First-principles data

1. gas-phase reaction Zr(MeCp)(NMe2)3 → Zr(MeCp)H(NMe2)2 + MeN=CH2: transition-state theory on ωB97M-V//PBE0-D3(BJ) (remark: not checked against measurements; the saddle lies below the separated products) log10(k∞/s⁻¹) at 200 °C -7.6, log10(k∞/s⁻¹) at 300 °C -4.1, log10(k∞/s⁻¹) at 400 °C -1.6